DFT results

m-HfO<sub>2</sub>, Be-on-Hf substitution (BeHf), charge -1, spin 1/2, about C1 symmetry, nucleus: Hf with 7 O at 2.03 to 2.24 Å, 2.24 Å from the atom with the most spin by DD-PBE0 on HSE06 geometries (remark: this charge is never the stable one; the isotropic part lacks core polarization) -> isotropic component of the ¹⁷⁷Hf hyperfine tensor -10.3 MHz, ¹⁷⁷Hf anisotropic hyperfine parameter b (A∥ = a + 2b) -0.68 MHz